- CoNi3Si4 (Pm): DFT (PBE) shortest distance from Co to its first shell of neighbours 2.265 Å, longest distance from Co to its first shell of neighbours 2.360 Å
- dyscrasite (Ag3Sb) (Pmm2), under biaxial strain of +1% in the (001) plane: DFT (LDA) density of states within about 0.2 eV of the Fermi level 0.275 states/eV per atom
- MnFeNi2P2 (Pmn21): DFT (r2SCAN) (remark: doubtful: it includes the strain energy of another functional's geometry) energy of formation -0.48 eV per atom
- Li2O6SnW (R3): DFT (PBE) energy of formation -2.00 eV per atom
- Au3Pb (Fm-3m): PET-OMat-S (machine-learned potential) volume 20.9 Å³ per atom
- nickel monoaluminide (P2_13), at the lattice parameters of NiSi: DFT (PBE) density of states within about 0.2 eV of the Fermi level 0.282 states/eV per atom
- ZrTiN2 (P4/mmm): MACE-MPA-0 (machine-learned potential) volume 11.1 Å³ per atom
- CGe2Pb (P3m1): rev-vdW-DF2 density of states within about 0.2 eV of the Fermi level 0.510 states/eV per atom